[TASK] regular O atom (as a self-trapping site) near the interface of amorphous HfO2 on amorphous SiO2, interface 1, depth 1.1 Å into a-HfO2, 2 hafnium neighbors (remark: one site in one model; one charge is only metastable; the glass itself may hold the carrier; the same calculation in HSE06 missed its lab check): ε(+2/+1) − E_VBM, a-HfO2 = -0.44 eV, ε(+2/0) − E_VBM, a-HfO2 = -0.52 eV, ε(+1/0) − E_VBM, a-HfO2 = -0.61 eV
[r²SCAN] titanium carbide TiC in Fm-3m, I bound to the C vacancy (remark: not checked against measurements; the small cell strains the interstitial, raising its energy; the small cell strains the trapped impurity, raising its energy): log10 of the vacancy concentration per host atom required to trap 50% of the I at 100 °C = -52.9, log10 of the vacancy concentration per host atom required to trap 50% of the I at 400 °C = -28.8, log10 of the vacancy concentration per host atom required to trap 50% of the I at 800 °C = -17.7
[HSE06] zincblende AsGa in F-43m, C interstitial, spin magnetic moments of 1 and 2 μB in charge states +1 and 0, respectively, metastable in charge state +1 (remark: the spin is unsure; such barriers missed their lab check, and real ones can be far lower): height of the crossing point above the initial-state minimum in the configuration coordinate diagram, electron capture at q = +1 = 1.24 eV, Marcus barrier for conduction-band electron capture by the +1 charge state = 1.64 eV, classical thermal barrier for hole capture from the 1D configuration-coordinate model, starting charge state 0 = 0.02 eV, Marcus-theory energy barrier to hole capture, initial charge 0 = 0.01 eV
[a mean-field microkinetic model on rev-vdW-DF2 (worse than guessing on published processes)] thermal ALD of Mo on Mo(111) from MoOCl4, then SiH4, doses: 10 Pa for 2 s then 100 Pa for 10 s, with 5 s purges (remark: this model missed its lab check; some by-products' volatility is assumed; by-products leave only because the model's crowding weakens their binding; self-limited growth, with solid MoSi2 favoured): net per-cycle Mo growth at 200 °C = 1.1 atoms/nm²
[HSE06] monoclinic ZrO2 in P21/c, Ru on Zr's site, charge -1, spin 1/2, about C1 symmetry, nucleus: O with 3 Zr at 2.14 to 2.26 Å and 1 Ru at 2.16 Å, 2.16 Å from the atom with the most spin: smallest-magnitude principal value of the ¹⁷O hyperfine tensor = -4.85 MHz, ¹⁷O A-tensor eigenvalue of intermediate magnitude = -6.09 MHz, principal component of A(¹⁷O) with the largest absolute value = -17.4 MHz, A_iso^core(¹⁷O) = 1.90 MHz
[r²SCAN] an In dangling bond (backed by two As and two O) with added OH near the interface of Al2O3 on In-terminated InAs(001), 1.0 Å into the InAs from interface 1, the upper cation-terminated (001) face of InAs against Al2O3 (remark: one site in one model; shallow levels aren't counted; a lower structure may be missing; the passivant also bonds to other atoms): charge state stable throughout the band gap of InAs = 0.00 e
[r²SCAN] ruthenium oxide RuO2 in P4_2/mnm, (110)-oriented surface, structure type: rutile, slab thickness: 15.8 Å, surface cell: 1×1 (relaxed), atomic plane spacing at cut: 0.70 Å, termination: O (both sides), atom: O, depth below outermost atom: 1.12 Å: outward relaxation relative to the bulk-terminated position = 0.05 Å, magnitude of the lateral shift from the unrelaxed bulk position = 0.03 Å, q_Bader = -0.94 e, closest O-Ru contact = 1.969 Å
[HSE06] 4H-CSi, vanadium-for-Si substitution complexed with a Mg-for-Si substitution, 4H polytype, charge +1, spin 1, on the hexagonal site of Si and the quasi-cubic site of Si, about Cs symmetry, nucleus: Mg with 4 C at 2.09 to 2.16 Å, part of the defect, 2.12 Å from the atom with the most spin (remark: the isotropic part lacks core polarization): principal value of A(²⁵Mg) with the lowest magnitude = 9.00 MHz, ²⁵Mg A-tensor eigenvalue ranked second by absolute value = 9.75 MHz, ²⁵Mg principal hyperfine coupling constant of largest magnitude = 14.6 MHz
[HSE06 (partly with r2SCAN force constants) + T-matrix and Boltzmann transport] sapphire (Al2O3), Cu interstitial, charge state +2, 1 unpaired electron, free-carrier scattering neglected, defect concentration 1 × 10²⁰ cm⁻³ (remark: the same calculation in r2SCAN missed its lab check on dopants that give free carriers; the defect's scattering is probably a little low; leaves out scattering by the defect's spin or reorientation): ⟨τ_ph-def⁻¹⟩ at 2 THz = 3.6 ns⁻¹, ⟨τ_ph-def⁻¹⟩ at 3 THz = 23 ns⁻¹, ⟨τ_ph-def⁻¹⟩ at 4 THz = 97 ns⁻¹, ⟨τ_ph-def⁻¹⟩ at 6 THz = 240 ns⁻¹, ⟨τ_ph-def⁻¹⟩ at 8 THz = 210 ns⁻¹, ⟨τ_ph-def⁻¹⟩ at 12 THz = 200 ns⁻¹
[r2SCAN with half a core hole] amorphous In-Ga oxide (In:Ga = 1:5), O atom (of a hydroxyl; neighbours Ga at 1.85 Å (which has 4 O), In at 2.12 Å (6 O); H at 1.019 Å; 1.02 Å from the defect) at interstitial H (charge +1; as a hydroxyl; nearest metals Ga at 2.4 Å, Ga at 2.5 Å, In at 2.5 Å, Ga at 2.7 Å and Ga at 3.3 Å), 1 eV broadening, energy scale calibrated to ZnO's measured peak (remark: not checked against measurements; a learned potential made the glass): O K-edge σ_abs at peak 1 of 2 = 1.82 Mb, X-ray absorption cross-section σ at the 2nd of 2 O K-edge peaks = 0.62 Mb
[DD-PBE0 on HSE06 geometries] wurtzite GaN in P6_3mc, O-for-N substitution complexed with a Li-for-Ga substitution, charge +1, spin 1, about C1 symmetry, nucleus: Ga with 4 N at 1.93 to 1.95 Å, 1.95 Å from the atom with the most spin, the highest in isotropic coupling's size of 3 such (remark: the isotropic part lacks core polarization): gallium-69 contact hyperfine constant = -53.4 MHz, Ga-69 dipolar hyperfine constant A_dip (A∥ = A_iso + 2A_dip) = 1.61 MHz
[LAK on r2SCAN geometries] amorphous oxide of In and Ga in the atomic ratio 1:2, O atom (neighbours Ga at 1.83 Å (which has 4 O), Ga at 1.84 Å (4 O), In at 2.18 Å (2 O); 3.45 Å from the defect) at an O vacancy holding one H (charge -1; as H on metal; the missing O was bonded to 2 In and 1 Ga; nearest metals Ga at 1.6 Å, In at 2.4 Å, In at 2.5 Å, Ga at 3.2 Å and Ga at 3.4 Å) (remark: such values missed their lab check; a learned potential made the glass; metals trap two of the electrons, and in HSE06 such forms are almost never as stable as charge +1; includes a lasting rearrangement of the glass): C_Q(¹⁷O) = 5.16 MHz, electric field gradient asymmetry parameter = 0.51
[HSE06 ΔSCF on r2SCAN+rVV10 geometries] α-cristobalite SiO2(101) slab terminated by 2.4 Me3SiO and 2.4 OH groups per nm² of surface, C atom (in C5H8O2; bonded to 3 H and C; one of 2 alike) of reacted acetylacetone (enol) (turned into C6H11O2 (with CH3 from the slab, on Si)), surface concentration Γ = 0.61 nm⁻² (remark: not checked against measurements; one of several forms of this termination; other products may be lower): C 1s chemical shift relative to C bonded to 3 H and C in gas-phase Hacac, mean of 2 such atoms = -1.69 eV
[DD-PBE0 on r2SCAN+rVV10 geometries] Ruddlesden-Popper Ca4Zr3O10, (001) film at -2% biaxial strain, space group P21/c (remark: not checked against measurements; the Ruddlesden-Popper cell can't hold tilts that may lower it): theoretical E_g = 6.30 eV
[rev-vdW-DF2] CH2OH* on O-precovered Ru(0001), 5.9 O nm⁻², slab cell with a surface area of 1.02 nm² (remark: this method missed its lab check on clean surfaces): E_f [CH4(g)/H2O(g)/H2(g) reference] = 0.95 eV, change in adsorbate binding energy from the clean surface (positive = weakened, negative = strengthened) = 0.17 eV
[GGA-PBEsol] NiAl intermetallic in Pm-3m, randomly distributed substitutional W on Al sites, Al-site fraction 6%, overall site fraction 2.8/100: density = 6.63 g/cm3, volume change relative to the perfect crystal with the same number of lattice sites (uncertainty at least 0.5 percentage points) = 1.5 %